Calculated properties

hexagonal HoK3Si2O7 [P6_3/mcm, No. 193]
functional: DFT (r2SCAN)
remark: without LO-TO splitting
highest zone-center phonon frequency: 1061 cm⁻¹

cubic strontium cobalt tantalum oxide Sr2CoTaO6 [Fm-3m, No. 225]
functional: r2SCAN+U
remark: without LO-TO splitting
highest zone-center phonon frequency: 866 cm⁻¹

monoclinic scandium sulfide Sc3S4 [C2/m, No. 12]
functional: DFT (r2SCAN)
remark: without LO-TO splitting
highest zone-center phonon frequency: 347 cm⁻¹

defect chalcopyrite zinc aluminum selenide
functional: DFT (r2SCAN)
remark: without LO-TO splitting
highest zone-center phonon frequency: 378 cm⁻¹

orthorhombic La2Rh2Ga intermetallic [Cmce, No. 64]
functional: DFT (r2SCAN)
remark: has imaginary modes; without LO-TO splitting
highest zone-center phonon frequency: 235 cm⁻¹

triclinic silver fluoride Ag2F5 [P-1, No. 2]
functional: DFT (r2SCAN)
remark: without LO-TO splitting
highest zone-center phonon frequency: 578 cm⁻¹

monoclinic rubidium silver hafnium telluride RbAgHfTe3 [P2_1/m, No. 11]
functional: r2SCAN+rVV10
remark: without LO-TO splitting
highest zone-center phonon frequency: 174 cm⁻¹

triclinic MgMnVP2O8F2 [P-1, No. 2]
functional: r2SCAN+U
remark: without LO-TO splitting
highest zone-center phonon frequency: 1077 cm⁻¹